Calculated properties

Q: What does r2SCAN+rVV10 give for Zr4MnRh3 (P4/mmm) (remark: doubtful: it includes the strain energy of another functional's geometry)?
A: The enthalpy of formation is -0.62 eV atom⁻¹.

Task: estimate the HSE06 hybrid DFT result for the (11-20) surface of KBiSe2 (R3m) (6.3 Å film).
Answer: average nearest-neighbor distance ⟨dNN⟩ 2.775 angstrom, slab thickness between the outermost nuclei 4.993 angstrom and min. internuclear distance 2.567 angstrom

Task: estimate the HSE06 hybrid DFT result for the (110) surface of ThAu2In (Fm-3m) (7.5 Å film).
Answer: theoretical bandgap 0.00 eV

Task: estimate the r2SCAN meta-GGA result for a 2D sheet of niobium tin sulfide NbSn₃S₈ (P2/m, no. 10) (1-layer-thick film) (remark: doubtful: it includes the strain energy of another functional's geometry).
Answer: enthalpy of formation -0.63 eV atom⁻¹

Q: What does r2SCAN+SOC give for ThSi2-type YSi₂?
A: The N(E) within ~0.2 eV of EF is 0.404 states/eV per atom.

Q: What does r2SCAN meta-GGA give for the (11-20) surface of CoAg (P3m1) (4.0 Å film)?
A: The net spin moment is 0.97 Bohr magnetons per atom.

Q: What does r2SCAN meta-GGA give for the (111) surface of yttrium aluminum nitride Y₆Al₂N (Fm3̄m, no. 225) (21.9 Å thick film)?
A: The average nearest-neighbor distance ⟨dNN⟩ is 2.577 angstrom, the slab thickness between the outermost nuclei is 19.54 angstrom and the min. internuclear distance is 2.336 angstrom.

Q: What does r2SCAN+SOC give for the Be_{Mg} defect in NaCl-type MgSe (site fraction 1/27)?
A: The substitution energy E_sub is 2.28 eV.

Experimentally, BiOBr (P4/nmm) has an optical gap of 2.64 eV (powder, indirect, diffuse reflectance Tauc plot).
Q: What does GW (G₀W₀@r2SCAN) give for PbFCl-type BiOBr?
A: The theoretical bandgap is 3.32 eV.

Q: What does BEEF-vdW give for the molybdenum nickel boride MoNiB₂ (P2₁/m, no. 11)?
A: The N(E) within ~0.4 eV of EF is 0.314 states/eV per atom.

Q: What does OFR2 give for the neutral V_{Y} defect (next to 1 Ge, 2 S and 3 Se) in Y₆Ge₂Se₃S (P1̄, no. 2) (36-atom host supercell)?
A: The N(E) within ~0.4 eV of EF is 0.233 states/eV per atom.

Task: estimate the r2SCAN-L result for the Pt_{Ag} defect in Ru₆IrAg intermetallic (P4/mmm, no. 123) (site fraction 1/4) (remark: doubtful: it includes the strain energy of another functional's geometry).
Answer: substitution energy E_sub -2.00 eV

Task: estimate the r2SCAN meta-GGA result for As substituting for Te in Na3TeH (P63/mmc) (1 in 6).
Answer: total spin magnetic moment of the cell 1 μ_B and highest spin magnetic moment among all atomic sites 0.318 μ_B

Task: estimate the r2SCAN meta-GGA result for the Ga_{Si} defect (site 1 of 2) in Mo₄Co₄GeSi₃ (C2, no. 5) (site fraction 1/9).
Answer: N(E) within ~0.4 eV of EF 0.669 states/eV per atom

Task: estimate the HSE06 hybrid DFT result for the Co_{Rh} defect in sodium rhodium selenide NaRhSe₂ (R3̄m, no. 166) (site fraction 1/7) (remark: doubtful: it includes the strain energy of another functional's geometry).
Answer: substitution energy E_sub 0.73 eV

Q: What does r2SCAN+rVV10 give for the neutral V_{Ir} defect in IrCuAl₆ intermetallic (P4/mmm, no. 123) (32-atom cell, chemical potentials of the pure elements)?
A: The E_f is 2.37 eV.

Task: estimate the r2SCAN meta-GGA result for the (101̄0) surface of LuAgSn intermetallic (P6₃mc, no. 186) (8.0 Å thick film).
Answer: average nearest-neighbor distance ⟨dNN⟩ 2.873 angstrom, slab thickness between the outermost nuclei 6.792 angstrom and min. internuclear distance 2.784 angstrom

Q: What does vdW-DF-cx give for the (100) surface of yttrium indium oxide YInO₃ (Pnma, no. 62) (8.7 Å thick film)?
A: The electron affinity χ is 4.06 eV.

Q: What does HSE06 hybrid DFT give for La substituting for Th in Mg2Th (Fd-3m) (1 in 8)?
A: The substitution energy E_sub is -0.33 eV.

Task: estimate the optPBE-vdW result for the neutral V_{C} defect (site 3 of 3) in Zr₈C₄O (P4̄m2, no. 115) (26-atom cell, chemical potentials of the pure elements) (remark: doubtful: it includes the strain energy of another functional's geometry).
Answer: E_f 2.54 eV

Q: What does BEEF-vdW give for the lithium silver aluminum selenide LiAgAl₂Se₄ (I4̄, no. 82)?
A: The enthalpy of formation is -0.87 eV atom⁻¹.

Q: What does r2SCAN meta-GGA give for the Ti_{Sr} defect in cubic perovskite SrSiO₃ (site fraction 1/8) (remark: doubtful)?
A: The substitution energy E_sub is 3.49 eV.

Q: What does MACE-MPA-0 (machine-learned potential) give for the niobium cobalt germanide NbCoGe (P6₃mc, no. 186)?
A: The enthalpy of formation is -0.41 eV atom⁻¹.

Q: What does r2SCAN meta-GGA give for the neutral V_{Rh} defect in SrRhGa₆ intermetallic (P4/mmm, no. 123) (32-atom host supercell)?
A: The N(E) within ~0.4 eV of EF is 0.314 states/eV per atom.

Task: estimate the HSE06 hybrid DFT result for the neutral Te_{S} defect (site 2 of 4) in Pb₆S₄SeTe (Cm, no. 8) (36-atom host supercell).
Answer: theoretical largest spacing between adjacent energy levels near the Fermi level 1.284 eV and theoretical energy of the lowest unoccupied state relative to the highest occupied state 1.284 eV

Q: What does BEEF-vdW give for the neutral Nb_{Ru} defect (site 1 of 3) in Nb₂Ru₃Ni₃Al₄ intermetallic (P1, no. 1) (36-atom cell, chemical potentials of the pure elements) (remark: doubtful: it includes the strain energy of another functional's geometry)?
A: The E_f is 1.16 eV.

Task: estimate the r2SCAN meta-GGA result for Ti₄MoBi intermetallic (C2/m, no. 12).
Answer: min. internuclear distance 2.751 angstrom

Q: What does DD-r2SCANH give for the Zn_{Cu} defect in beryllium copper iodide BeCu₂I₄ (I4̄2m, no. 121) (site fraction 1/10)?
A: The theoretical largest spacing between adjacent energy levels near the Fermi level is 1.932 eV, the theoretical energy of the lowest unoccupied state relative to the highest occupied state is 1.587 eV, the total spin magnetic moment of the cell is 1 μ_B and the highest spin magnetic moment among all atomic sites is 0.434 μ_B.

Q: What does r2SCAN+D3(BJ)-ATM give for the (10-10) surface of BaRuV2O8 (P-3m1) (9.5 Å film)?
A: The net spin moment is 0.17 Bohr magnetons per atom.

Task: estimate the WC result for CsICl₆ (R3̄m, no. 166).
Answer: theoretical bandgap 2.43 eV

Task: estimate the r2SCAN+D3(BJ) result for the (010) surface of magnesium mercury telluride MgHg₂Te₃ (Cc, no. 9) (20.6 Å thick film).
Answer: ionization potential 5.29 eV

Task: estimate the HSE06 hybrid DFT result for Co substituting for Mg in MgCN2 (R-3m) (1 in 16) (remark: doubtful: two programs disagree under PBEsol).
Answer: theoretical energy of the lowest unoccupied state relative to the highest occupied state 4.050 eV, total spin magnetic moment of the cell 3 μ_B and highest spin magnetic moment among all atomic sites 2.691 μ_B